formula	case	method	Sc-Cl distance (breaking bond) [Å]	Sc-Cl Mayer bond order (breaking bond)	Si-I distance (breaking bond) [Å]	Si-I Mayer bond order (breaking bond)	Sc-I distance (forming bond) [Å]	Sc-I Mayer bond order (forming bond)
saddle point for the gas-phase ScCl$_3$ + SiH$_2$I$_2$ → ScCl$_2$I + SiH$_2$ClI ligand-exchange reaction	reaction path with 2S+1 = 1	ωB97X-D3(BJ)	2.44	0.60	2.78	0.59	2.73	0.72